Simulation summary

HSE predicts that a LaMnSbO(100) slab (#129) (outermost layer LaMnSbO, subsurface LaMnSbO, from the bulk band edges) has an ionization potential of 3.87 eV.
r²SCAN gives an ordered MgSe0.2S0.8(112) slab (#139) (outermost layer MgSe, subsurface MgS, from the bulk band edges) an ionization potential of 5.58 eV.
HSE gives a CaZn3(CO3)4(11-23) slab (#155) (outermost layer O, subsurface 2 O, O and Ca, from the bulk band edges) an ionization potential of 7.68 eV.
r²SCAN+rVV10 predicts that an ordered MgSnAs1.5P0.5(001) slab (#5) (outermost layer a half-occupied layer of As, subsurface Mg, from the bulk band edges) has an ionization potential of 4.83 eV.
r²SCAN+rVV10 gives a Ba2Sb3(001) slab (#14) (outermost layer a half-occupied layer of Ba, subsurface a half-occupied layer of Ba and Sb, from the bulk band edges) an ionization potential of 2.25 eV.
HSE gives the (110) surface of Gd3NbO7 (C2221) (ending in O over 2 O, from the bulk band edges) an ionization potential of 6.90 eV.
HSE predicts that an AuScO2(01-12) slab (#166) (outermost layer O, subsurface AuSc, from the bulk band edges) has an ionization potential of 5.42 eV.
HSE gives an Ag2CuPS4(001) slab (#82) (outermost layer Cu (out of AgCu), subsurface 2 S, from the bulk band edges) an ionization potential of 5.84 eV.
HSE predicts that a Ba2Zr7O16(0001) slab (#148) (outermost layer 3 O, subsurface 3 Zr, from the bulk band edges) has an ionization potential of 7.37 eV.
HSE gives an Y2Bi2O7(001) slab (#4) (outermost layer O, subsurface Bi, O and O, from the bulk band edges) an ionization potential of 5.96 eV.
r²SCAN predicts that a BaCe2FeS5(213) slab (#140) (outermost layer BaFeS, subsurface Ce, from the bulk band edges) has an ionization potential of 3.52 eV.
r²SCAN+rVV10 gives a C12H6Br2Cu2FeN8(100) slab (#15) (outermost layer Cu, subsurface C, from the bulk band edges) an ionization potential of 5.03 eV.
r²SCAN+rVV10 predicts that a C30H28CuN8O6S2(010) slab (#2) (outermost layer 2 H, subsurface 2 C, from the bulk band edges) has an ionization potential of 5.84 eV.
r²SCAN+rVV10 gives a C4H14Br4N2Pb(001) slab (#2) (outermost layer a half-occupied layer of Pb, subsurface 2 Br, from the bulk band edges) an ionization potential of 5.38 eV.
r²SCAN+U predicts that a Dy2Co(SO4)2(TeO3)2(010) slab (#2) (outermost layer O, subsurface O and OTe, from the bulk band edges) (remark: 4f levels left out) has an ionization potential of 6.99 eV.
r²SCAN+rVV10 gives an ordered Mg0.5Zn0.5Se(100) slab (#26) (outermost layer MgSe, subsurface ZnSe, from the bulk band edges) an ionization potential of 5.97 eV.